Cu5MnSc6 (Immm, #71); r2SCAN; Fermi-level density of states: 0.65 per eV per atom
MoTaW2 (Immm, #71); r2SCAN; Fermi-level density of states: 0.38 per eV per atom